DFT results

compound  symmetry  system  theory  remark  result
wurtzite GaN  P63mc  Cd on Ga's site, in its lowest form at each charge  r²SCAN  not checked against measurements  lowest principal value of the force dipole tensor at defect charge q = 0 (positive when it dilates the crystal) 6.4 eV; second-largest principal component of the elastic dipole tensor for charge state 0 (positive if the defect expands the lattice) 11.7 eV; highest principal component of the elastic dipole tensor, P_max (charge state 0, positive for expansion of the host) 12.0 eV
4H-SiC  P6₃mc  B_{Si}-V_{C} pair, in its lowest form at each charge  r²SCAN  not checked against measurements  lowest eigenvalue of the elastic dipole tensor in charge state +1, with the Fermi level at the VBM (positive for lattice expansion) -13.4 eV; middle principal elastic dipole moment at charge +1, Fermi level at VBM (sign convention: positive expands the crystal) -13.4 eV; maximum principal elastic dipole, charge +1, E_F − E_VBM = 0 (positive for expansion) 0.0 eV
2H-AlN  -  Cᵢ center, in the lowest form on its migration path  r²SCAN  a rival form or path lies close; not checked against measurements  lowest eigenvalue of the elastic dipole tensor in charge state +2, with the Fermi level at the VBM (positive for lattice expansion) 8.4 eV; middle principal elastic dipole moment at charge +2, Fermi level at VBM (sign convention: positive expands the crystal) 8.4 eV; maximum principal elastic dipole, charge +2, E_F − E_VBM = 0 (positive for expansion) 30.7 eV
polar orthorhombic HfO₂  Pca2₁  C_{O}-Si_{Hf} pair, in its lowest form at each charge  DD-r2SCAN  not checked against measurements  lowest eigenvalue of the elastic dipole tensor in charge state -2, with the Fermi level at the VBM (positive for lattice expansion) -6.1 eV; middle principal elastic dipole moment at charge -2, Fermi level at VBM (sign convention: positive expands the crystal) 10.0 eV; maximum principal elastic dipole, charge -2, E_F − E_VBM = 0 (positive for expansion) 17.4 eV
InGaZnO4  P2/m  Li on Zn's site next to Li on Zn's site, with its cations ordered, in its lowest form at each charge  r²SCAN  the pair may not be bound; not checked against measurements  lowest eigenvalue of the elastic dipole tensor in charge state -2, with the Fermi level at the VBM (positive for lattice expansion) -12.3 eV; middle principal elastic dipole moment at charge -2, Fermi level at VBM (sign convention: positive expands the crystal) -3.6 eV; maximum principal elastic dipole, charge -2, E_F − E_VBM = 0 (positive for expansion) -1.6 eV
c-BN  -  O_{N}-O_{N} pair, in its lowest form at each charge  DD-r2SCAN  the pair may not be bound; not checked against measurements  lowest eigenvalue of the elastic dipole tensor in charge state +2, with the Fermi level at the VBM (positive for lattice expansion) 2.7 eV; middle principal elastic dipole moment at charge +2, Fermi level at VBM (sign convention: positive expands the crystal) 3.0 eV; maximum principal elastic dipole, charge +2, E_F − E_VBM = 0 (positive for expansion) 3.7 eV
monoclinic ZrO₂  P2₁/c  Hᵢ-Hᵢ pair, in its lowest form at each charge  HSE06  not checked against measurements  lowest principal value of the force dipole tensor at defect charge q = 0 (positive when it dilates the crystal) 2.8 eV; second-largest principal component of the elastic dipole tensor for charge state 0 (positive if the defect expands the lattice) 3.4 eV; highest principal component of the elastic dipole tensor, P_max (charge state 0, positive for expansion of the host) 7.2 eV
CaF2  Fm-3m  O on F's site next to interstitial H, in its lowest form at each charge  DD-r2SCAN  not checked against measurements  lowest principal value of the force dipole tensor at defect charge q = 0 (positive when it dilates the crystal) 0.6 eV; second-largest principal component of the elastic dipole tensor for charge state 0 (positive if the defect expands the lattice) 3.3 eV; highest principal component of the elastic dipole tensor, P_max (charge state 0, positive for expansion of the host) 3.3 eV